Task: estimate the DD-PBE0 on HSE06 geometries result for the complex formed by C incorporated on the N sublattice and H in an interstitial position (C_{N}–H_{i}) in w-aluminum nitride (charge +1, spin 1/2, about Cs symmetry, nucleus: Al with 3 N at 1.84 to 1.85 Å and 1 C at 2.22 Å, 2.22 Å from the atom with the most spin) (remark: the isotropic part lacks core polarization).
Answer: isotropic ²⁷Al HFCC -31.9 MHz and ²⁷Al dipolar hyperfine coupling b (A∥ = a_iso + 2b) 10.8 MHz

Task: estimate the r2SCAN with semicore states result for a Zn atom (bonded to 4 O at 1.86 to 2.18 Å) in InGaZnO4 in a low-density amorphous state at 5.53 g/cm³ (defect-free quenched configuration #2) (remark: such values missed their lab check; a learned potential made the glass).
Answer: ⁶⁷Zn quadrupolar coupling constant C_Q -38.6 MHz

Task: estimate the r²SCAN result for an O atom (bonded to 1 Ga and 2 Zn; to 1 In, 1 Ga and 2 Zn without the defect; 2.64 Å from the defect) at interstitial H (charge +1; as a hydroxyl; nearest metals Zn at 2.4 Å, Zn at 2.5 Å, In at 2.6 Å, Zn at 2.7 Å and Zn at 3.0 Å) in amorphous phase of In-Ga-Zn-O with 1:3:2 cation stoichiometry (remark: such values missed their lab check; a learned potential made the glass).
Answer: ¹⁷O NMR quadrupolar coupling parameter C_Q 4.52 MHz and EFG asymmetry parameter η 0.47

Task: estimate the ωB97X-D3(BJ) result for gaseous IrS2 (name: iridium disulfide).
Answer: zero-point vibrational energy (ZPVE) 0.077 eV

Q: What does r2SCAN+rVV10 give for tetragonal (P42/nmc) HfO2 with Mg on 3.12% of the cation sites and compensating vacancies on 1.56% of the O sites (clamped to the polar phase's (001) plane at +1% biaxial strain, in its own lowest orientation, one quasi-random Hf31MgO63 cell) (remark: this method missed its lab check; the tetragonal cell is distorted, and is tetragonal only on average)?
A: The ΔE relative to the polar Pca2_1 film is 61.5 meV per formula unit.

Q: What does HSE06 on r2SCAN geometries give for an O atom (neighbours Zn at 1.96 Å (which has 4 O), Zn at 1.98 Å (4 O), Zn at 2.15 Å (4 O), In at 2.22 Å (6 O); H at 2.28 Å; 2.28 Å from the defect) at interstitial H (charge 0; as H on metal; nearest metals Zn at 1.7 Å, In at 2.0 Å, Zn at 2.8 Å, Zn at 2.9 Å and Zn at 3.0 Å) in amorphous phase of In-Ga-Zn-O with 2:1:3 cation stoichiometry (remark: a learned potential made the glass; the structure isn't a minimum in HSE06; this form is never the stable one in HSE06)?
A: The isotropic component of the ¹⁷O hyperfine tensor is -30.7 MHz, the smallest-magnitude principal value of the ¹⁷O hyperfine tensor is -3.5 MHz, the principal ¹⁷O hyperfine coupling constant of intermediate magnitude is -3.8 MHz and the ¹⁷O hyperfine principal value (largest in magnitude) is -84.7 MHz.

Q: What does r2SCAN+rVV10 give for one silver atom on free-standing graphene with a six-atom hole (one ring) whose 6 rim atoms each carry one hydrogen atom (remark: this method missed its lab check)?
A: The −ΔE_ads at the most stable site, relative to the free atom is 0.44 eV, the transition-state energy for penetration relative to the free atom is 0.86 eV, the adsorption energy at the most stable site relative to bulk Ag, negative if more stable than the bulk is 2.72 eV, the energy change on moving one Ag atom from the bulk to the transition state for crossing the sheet is 4.02 eV, the energy at the most stable site relative to an adatom on the pristine sheet is -0.17 eV and the transition-state energy for passing through the sheet, relative to an adatom on the pristine sheet is 1.13 eV.

Task: estimate the ωB97X-D3(BJ) result for gaseous WO2I (name: iododioxotungsten).
Answer: q_Hirshfeld(W) 0.69 e, Hirshfeld atomic charge of each O -0.32 e, q_Hirshfeld(I) -0.05 e, net Hirshfeld spin population at the W site 0.97, Hirshfeld Nα − Nβ for each O atom 0.01 and net Hirshfeld spin population at the I site 0.01

Q: What does PBE0-D3(BJ)//ωB97X-D3(BJ) give for the gas-phase dissociative ionization e⁻ + CoMe(CO) → CoMe + CO⁺ + 2 e⁻ (remark: not checked against measurements; the double hybrid and the other functionals disagree)?
A: The thermochemical onset at 0 K is 15.51 eV.

Task: estimate the ωB97X-D3(BJ) result for the gas-phase abstraction Ir(EtCp)(chd) + CH3 → Ir(cyclo[C(CHCH3)CHCHCHCH])(chd) + CH4 (chd: 1,3-cyclohexadiene).
Answer: charge on Ir in the first product from Hirshfeld population analysis 0.16 e, distance between the newly bonded C and H atoms in the second product 1.10 Å, Mayer bond order of the new C-H bond in the second product 1.00 and net charge on C in the second product from Hirshfeld population analysis -0.17 e

Task: estimate the DD-PBE0 on r2SCAN geometries result for copper interstitial in amorphous GeO2 (charge q = +1, EF − E_VBM = Eg/2, mean of the per-cell minimum-energy sites) (remark: not checked against measurements; a learned potential made the glass).
Answer: solution energy with a gas-phase Cu atom as reference -3.55 eV

Task: estimate the DD-r2SCAN result for the complex formed by Mg incorporated on the Zr sublattice and a vacancy on the O sublattice (Mg_{Zr}–V_{O}) in monoclinic zirconium dioxide (P21/c, no. 14) (most favourable atomic arrangement for each defect charge) (remark: not checked against measurements).
Answer: V_rel (q = -2, EF = VBM) 0.8 Å³, charge-state -2 relaxation volume, Fermi level pinned to the conduction band edge 0.2 Å³, linear strain dependence of the formation energy under in-plane biaxial tension on (001), defect charge -2, Fermi level pinned at the valence band edge -73 meV/% and slope of defect formation energy vs. tensile strain, uniaxial stress along [100], charge -2, Fermi level at the valence band edge -86 meV/%

Q: What does r2SCAN+rVV10 give for a short-circuited TaN(001)/Hf0.5Zr0.5O2(001)/TaN(001) heterostructure with Hf0.5Zr0.5O2 in the polar orthorhombic phase (Pca2_1) (cation-ordered monodomain film of 8 cation layers, rocksalt TaN electrodes strained to the film lattice, sharp interfaces, P relative to cubic fluorite) (remark: not checked against measurements; the electrode is strained by up to 6.9%)?
A: The out-of-plane polarization ratio P_mid-film/P_bulk is 92 %.

Q: What does LDA give for TiO2 in the anatase structure (single-domain (101) film, +2% epitaxial strain, C2/m phase, parent anatase axes, T = 0 K, fixed strain) (remark: the same calculation in r2SCAN+rVV10 missed its lab check)?
A: The large-signal εr (E ⊥ film plane, ±1 MV/cm) is 42.2, the through-thickness polarization induced by a 1 MV/cm field is 3.65 μC/cm2 and the energy density ∫E dP on charging to 1 MV/cm along the surface normal is 1.81 J/cm³.

Q: What does rev-vdW-DF2 on r2SCAN+rVV10 geometries give for the reaction Nb-O + H2O → Nb-OH + H-O of one molecule with one Nb-O bond in amorphous Nb2O5 network (lowest of all such bonds tested) (remark: the same calculation in r2SCAN+rVV10 missed its lab check on reaction energies; a learned potential made the glass; the search is unsure in glasses with a metal; the attacked bond doesn't fully break)?
A: The reaction energy ΔE referenced to the isolated molecule and the bare glass, negative if favorable is -1.11 eV.

Task: estimate the DLPNO-CCSD(T)/CBS//B3LYP-D4 plus ωB97M-V/SMD solvation result for the oxidation of the Si–H bond in SiH2F-H by H2O2 in aqueous solution (alternative path (not the lowest found) via multi-step oxidation, 3 extra explicit waters, 1 M etchant) (remark: this method missed its lab check; rough, as a constrained structure stands in for a saddle).
Answer: activation free energy at 25 °C (largest rise from the reactants or any earlier minimum) 113.2 kJ mol⁻¹